DFT results

A surface Hf atom (bonded to 6 O; 0.8 Å below the adsorbate-free surface's top heavy atom) beside intact adsorbed pyridine on bare monoclinic HfO2(001) (coverage 0.95 per nm²) was studied in r2SCAN ΔSCF on r2SCAN+rVV10 geometries (remark: its lab check passed, but had no case like this; the surface is metastable, as it has a lower form; its calibration, in a metal, may not carry over; a bond of the surface opens; less sure for a transition metal in a compound), where its Hf 4f7/2 core-electron binding energy (CEBE) from the adsorbate-free substrate's vacuum level on a scale anchored to one measured line equals 21.91 eV.